Calculated properties

Calculations on the V2CuGa (010) surface (space group P2_1/m, no. 11) (4.7 Å thin film) with LDA yield a work function of 4.29 eV.
Calculations on the Zr2CuZn6 (0001) surface (space group P-3m1, no. 164) (11.0 Å thin film) with PBEsol yield a work function of 4.53 eV.
With r2SCAN, we obtain for the MnPd4Cu4 (100) surface (space group I4/mmm, no. 139) (7.9 Å thin film) a work function of 4.66 eV.
Calculations on the LaYNiCu (010) surface (space group Amm2, no. 38) (3.8 Å thin film) with HSE06 (remark: doubtful) yield a work function of 2.61 eV.
Calculations on the (110) surface of TiTa (space group P4/mmm) (8.2 Å film) with PBEsol yield a work function of 3.63 eV.
Calculations on a (110) thin film of Zr3Fe2Cu (t ≈ 9 Å, outermost Cu atoms replaced with Au) with r2SCAN yield a work function of 4.11 eV.
With r2SCAN, we obtain for the TiPt5 (100) surface (space group Cmmm, no. 65) (3.9 Å thin film) a work function of 5.37 eV.
With HSE12, we obtain for a (010) thin film of NbPd2 (t ≈ 10 Å, outermost Pd atoms replaced with Ag) a work function of 4.14 eV.
With rev-vdW-DF2, we obtain for a (110) thin film of Ca5Zn4Ge (about 10 Å thick, orientation given in the ordered crystal's axes, with strontium in place of the outermost calcium) a work function of 2.78 eV.
Calculations on the HfCuGe2 (101) surface (space group P4/nmm, no. 129) (3.5 Å thin film) with HSE06 yield a work function of 4.36 eV.
Calculations on the LaY2ScIn4 (11-20) surface (space group R-3m, no. 166) (13.1 Å thin film) with PBEsol yield a work function of 3.50 eV.
With HISS+SOC, we obtain for the (110) surface of TiIrZnGa (space group F-43m) (8.6 Å film) a work function of 4.63 eV.